First-principles data

bare amorphous InGaZnO4, surface Zn atom (bonded to 3 O, and to N of the adsorbate; 1.5 Å below the adsorbate-free surface's top heavy atom; one of 2 alike) beside intact adsorbed SiMe2(NMe2)2, coverage 0.86 per nm² by PBEsol ΔSCF on r2SCAN+rVV10 geometries (remark: its lab check passed, but had no case like this; one small patch, and a learned potential made the glass; its calibration, in a metal, may not carry over) => binding energy E_b of the zinc 2p3/2 level with respect to the vacuum level of the surface without adsorbates (calibrated to one measured line) 1027.31 eV
the reaction Ru(CH3NC(CH3)NCH2)(Me-amd)(CO)2* → Ru(Me-amd)(CO)2* + CH3NC(CH3)NCH2* on Ru(0001), Me-amd: N,N'-dimethylacetamidinate by RPBE//rev-vdW-DF2 (remark: this method puts whole depositions too far uphill) => reaction energy at infinite separation of the adsorbed species -0.68 eV
dissociation of adsorbed CH3NCH into adsorbed CH2NCH and H on the Al/Ir-terminated IrAl(110) surface by harmonic transition-state theory on RPBE//rev-vdW-DF2 => 200 °C forward rate constant, log10(k/s⁻¹) 0.6, 300 °C forward rate constant, log10(k/s⁻¹) 2.6, 400 °C forward rate constant, log10(k/s⁻¹) 4.1, log10 of the reverse rate coefficient in s⁻¹ per surface site at 300 °C, for unit coverages of the reacting species 5.3
OSG (SiCOH) with one methyl group per Si atom (modeled as Si22C22O33H66), reaction Si-O + HCl → Si-Cl + H-O of one molecule with one Si-O bond, for a single Si–O bond of 1.61 Å chosen as representative, the attacked Si having 3 O and 1 C nearest neighbours and the leaving O having 2 Si subtending 149°, molecule adjacent prior to reaction by r2SCAN+rVV10 (remark: the glass is a bond-switching model) => Si···O separation of the attacked centre and the leaving atom 1.60 Å, distance of the molecule's chlorine atom from the attacked silicon atom 4.20 Å, separation of the migrating hydrogen from the molecule-derived chlorine 1.31 Å, distance of the transferred hydrogen atom from the leaving oxygen atom 3.57 Å
second transition state in the aqueous oxidation of the Si-Si bond of Si(OH)3-SiH3 (a cluster model of silicon) by H2O2 with HF, 3 further explicit waters, etchant at 1 mol/L, its parts already together, multistep oxidation; at this point: Si-O forms, Si-Si breaks, O-O breaks and 2 H transfers by B3LYP-D4/C-PCM => Si–Si distance to the leaving group 2.475 Å, imaginary frequency (absolute value) 478 1/cm
Al3Sc (space group No. 221), bound N–vacancy pair, with the vacancy on the Sc site,, N coordinated by 4 Al and 1 Sc, vacancy formation energy included, N from NH3 releasing H2, removed Sc referenced to elemental Sc by PBEsol on rescaled r2SCAN geometries (remark: not checked against measurements) => E_sol (no ZPE) 2.79 eV, dissolution energy with r2SCAN zero-point correction 2.37 eV
gaseous WCl5(OiPr), name: pentachloro(isopropoxo)tungsten by ωB97M-V//ωB97X-D3(BJ) => energy of the relaxed anion relative to the anion at the neutral geometry -0.26 eV
the gas-phase reaction Ru(C2H5)Cp(CO) + B(OH)(OSiH3)2 → RuH(OB(OSiH3)2)(C2H5)Cp(CO), second reactant: a molecular model of boron's hydroxyl; surface modeled: silica by ωB97X-D3(BJ) (remark: a species has a lower, rearranged form) => 298 K reaction entropy at 1 bar -185.0 J/(mol K), reaction zero-point energy change ΔE_ZPE 0.7 kJ/mol
monoclinic HfO2(010) between TiN(001) electrodes, model's 36 N atoms bonded to six Ti in the electrode in a stack by PBEsol on r2SCAN geometries (remark: atoms' shifts narrowly missed their lab check; one small model of the interface; the stack has a lower, rebuilt form) => mean initial-state N 1s BE shift vs. the mean BE inside the electrode 0.07 eV, minimum initial-state N 1s binding energy minus the mean value inside the electrode -0.05 eV, maximum initial-state ΔE_B(N 1s) relative to the mean E_B inside the electrode 0.20 eV
N_O in amorphous In-Ga-Zn-O (In:Ga:Zn = 2:3:1), O site, first coordination shell in the undefected structure: 2 Ga (1.83, 1.87 Å) + 1 In (2.16 Å) by DD-PBE0 (remark: a learned potential made the glass; not checked against measurements, and a related check on crystals missed; one site in one model) => (-1/+1) thermodynamic transition level below the conduction band edge 1.58 eV, (-1/+1) thermodynamic transition level above the valence band edge 1.97 eV
polar orthorhombic (Pca21) Hf0.5Zr0.5O2 with La on 6.25% of the cation sites and compensating vacancies on 1.56% of the O sites, zero pressure, one Hf15Zr15La2O63 SQS by r2SCAN+rVV10 => ⟨ε^S⟩, static relative permittivity 23.9, ε_a at fixed strain (static, long axis) 21.0, clamped static relative permittivity along b 24.8, polar-axis (c) static dielectric constant, strain-clamped 25.7
gas-phase ion-pair formation e⁻ + tmeda → (CH3)2NCH2CH2⁺ (rearranged) + NMe2⁻ + e⁻, parent molecule: tetramethylethylenediamine by ωB97M-V//ωB97X-D3(BJ) (remark: not checked against measurements) => thermochemical reaction threshold ΔE(0 K) 7.46 eV
tetragonal (P42/nmc) HfO2 with Ca on 3.12% of the cation sites and compensating vacancies on 1.56% of the O sites, clamped to the polar phase's (111) plane at +2% biaxial strain, in its own lowest orientation, one quasi-random Hf31CaO63 cell by r2SCAN+rVV10 (remark: not checked against measurements; the tetragonal cell is distorted, and is tetragonal only on average) => orientationally averaged ε_∞ 4.65
interstitial oxygen in a stack of amorphous Al2O3 sandwiched between Mo(110) electrodes, 3.3 Å deep in the electrode from interface 1, areal density 8.9×10¹³ cm⁻² by r2SCAN meta-GGA (remark: one site in one model; not checked against measurements) => formation energy with the electron reservoir at the electrode Fermi level and O2 molecules as the atomic reservoir -0.76 eV
NH2/NH-terminated β-Si3N4(0001) (6.0 NH2/nm², 6.0 NH/nm²), etch step (*N)2(*NH)Si(OH) + HF(g) → (*N)2(*NH)SiF + H2O(g) (HF replacing OH), lateral cell size: 1.50 nm² by HSE06-D3(BJ)//r2SCAN+rVV10 with a ωB97M-V cluster correction (remark: not checked against measurements) => reactant adsorption energy (negative if bound) -0.65 eV, reaction energy from separated reactants to separated products -0.23 eV, E(adsorbed products) − E(separated reactants) -0.70 eV, E_des of the gaseous product 0.48 eV
gas-phase reaction In(OEt) → In(OH) + C2H4 by r2SCAN-D4//PBE0-D3(BJ) (remark: not checked against measurements) => molar enthalpy of reaction, Δ_rH_m, at 298 K 61.0 kJ/mol
4H-SiC(0001), with one OH on each top Si atom, surface Si atom (bonded to O and 3 C; 1.6 Å below the surface's top heavy atom; one of 12 alike) by r2SCAN+rVV10 (remark: an idealized termination) => silicon–oxygen bond length 1.65 Å, d_min(Si–C) 1.87 Å, longest Si-C bond distance 1.88 Å
3C-SiC (F-43m) with P on 0.926% of the Si sites (4.5×10²⁰ cm⁻³), periodic array of neutral dopants, at the undoped r2SCAN lattice, no spin-orbit coupling by LAK on r2SCAN geometries (remark: the same calculation in HSE06 missed its lab check) => theoretical ΔE_g on doping (host-like band edges) -0.023 eV
β-Ga2O3, substitutional Cr on the Ga site (Cr(Ga)), charge +2, spin 1/2, on the Ga site with 4 O at a mean 1.84 Å, about Cs symmetry, nucleus: Cr with 4 O at 1.67 to 1.71 Å, part of the defect and with the most spin by r2SCAN on HSE06 geometries (remark: transition-metal guests' couplings missed their lab check; the orbital term is left out, and may be large; in a test radical the isotropic part was over 25% off the all-electron value) => isotropic component of the chromium-53 hyperfine tensor 11.4 MHz, b(⁵³Cr) (hyperfine convention A∥ = a_iso + 2b) -19.7 MHz
O3 adsorbed on Ni(111) by detailed balance with unit sticking on r2SCAN+rVV10//rev-vdW-DF2 (remark: the same calculation in rev-vdW-DF2 missed its lab check on binding energies; a stray imaginary mode, so a lower structure may lie near; some starts fell apart, so it may be short-lived) => log10(k_des/s⁻¹) at 200 °C -22.0, log10(k_des/s⁻¹) at 300 °C -15.4, log10(k_des/s⁻¹) at 400 °C -10.7
gaseous W(CO)4⁺, doublet, cation of: tetracarbonyltungsten by ωB97X-D3(BJ) => W Hirshfeld charge 0.53 e, min. signed Hirshfeld charge on one CO ligand 0.09 e, highest sum of the C and O Hirshfeld charges within one carbonyl ligand 0.14 e, unpaired spin population on tungsten from Hirshfeld analysis 0.70, lowest net spin N_α − N_β on one CO ligand (Hirshfeld partitioning) 0.04, maximum Hirshfeld spin population on a single CO ligand 0.11
hydroxylated bixbyite In2O3(111) substrate with 3.4 × 10¹⁴ bridging OH groups/cm², surface O atom (bonded to 3 In; 0.8 Å below the surface's top heavy atom; one of 9 alike) by r2SCAN ΔSCF on r2SCAN+rVV10 geometries => O 1s photoelectron peak position on a vacuum-referenced binding-energy scale calibrated with one experimental line 533.67 eV, XPS chemical shift of O 1s from the substrate component -0.20 eV, initial-state term of ΔE_B(O 1s) relative to the substrate line -0.15 eV, final-state (screening) contribution to the O 1s binding energy shift from the substrate line -0.05 eV
zinc-blende GeSi (space group F-43m), Sr on Si's site by DD-RSH-CAM (remark: a charge may not be stable) => lowest stable charge state -2 e
α-cristobalite SiO2(101) with 4.9 single silanols per nm², reaction O-H* + B(OEt)3 → O-B(OEt)2* + EtOH (first ligand exchange), 1.63 nm² cell by transition-state theory on HSE06-D3(BJ)//r2SCAN+rVV10 (remark: r2SCAN+rVV10 missed its lab check on barriers; a higher saddle may lie on the way) => lg(k/s⁻¹), adsorbed state → TS, at 100 °C -1.4, lg(k/s⁻¹), adsorbed state → TS, at 200 °C 1.3, lg(k/s⁻¹), adsorbed state → TS, at 300 °C 3.1, lg(k/s⁻¹), adsorbed state → TS, at 400 °C 4.3
the reaction Ti(N(CH3)2)3(Cp)* + H* → Ti(N(CH3)2)2(Cp)* + HN(CH3)2* on Al-terminated γ-TiAl(110) by optB88-vdW//rev-vdW-DF2 (remark: the same calculation in rev-vdW-DF2 missed its lab check; only an estimate, as no saddle converged) => E_a relative to separately adsorbed reactants 1.33 eV
the gas-phase dissociative ionization e⁻ + Si(SiMe3)Cl2 → SiCl2⁺ + SiMe3 + 2 e⁻ by B2GP-PLYP-D3(BJ)//ωB97X-D3(BJ) (remark: not checked against measurements) => thermochemical reaction threshold ΔE(0 K) 11.35 eV
gas-phase reaction SiHEt3 → SiHEt2 + Et by a collision-limit estimate on ωB97M-V//PBE0-D3(BJ) (remark: not checked against measurements) => log₁₀ of the upper-bound high-pressure-limit rate coefficient in s⁻¹ at 200 °C -20.3, log₁₀ of the upper-bound high-pressure-limit rate coefficient in s⁻¹ at 300 °C -13.2, log₁₀ of the upper-bound high-pressure-limit rate coefficient in s⁻¹ at 400 °C -8.2
electron-impact ion-pair formation from gas-phase ZnF(OH) yielding ZnF⁺ and OH⁻ by ωB97M-V//ωB97X-D3(BJ) (remark: not checked against measurements) => thermochemical reaction threshold ΔE(0 K) 11.79 eV
the gas-phase reaction AlH(CH3)I → AlHI + CH3 by a collision-limit estimate on CCSD(T)//PBE0-D3(BJ) with Lindemann falloff (remark: not checked against measurements) => upper bound on the rate constant as log10(k/s⁻¹), 300 °C, 100 Pa N2 -13.9
Si-terminated NiSi2(111) with one Ni atom 0.7 Å below the surface replaced by Cu by RPBE on rescaled rev-vdW-DF2 geometries (remark: the same calculation in rev-vdW-DF2 missed its lab check on pure metals) => ΔE for host + Cu(s) → host with Cu replacing one Ni + Ni(s, ferromagnetic) 1.48 eV, E_seg (vs. equivalent site 3.8 Å deep, negative when this site is preferred) -0.32 eV
α-Al2O3 (space group No. 167), substitutional N on the O site next to substitutional N on the O site (N(O)–N(O)), charge -1, spin 1/2, about C1 symmetry, nucleus: O with 4 Al at 1.86 to 1.99 Å, 2.74 Å from the atom with the most spin by r2SCAN on HSE06 geometries (remark: in a test radical the isotropic part was over 25% off the all-electron value) => a_iso(¹⁷O) -11.6 MHz, A_dip(¹⁷O) (A∥ = A_iso + 2A_dip) -4.32 MHz
rhombohedral MoS2, substitutional C on the S site (C(S)), 3a site, CN = 3 (Mo), d_avg = 2.40 Å by DD-RSH-CAM => (-1/0) thermodynamic transition level above the valence band edge 0.69 eV, (-1/0) thermodynamic transition level below the conduction band edge 0.69 eV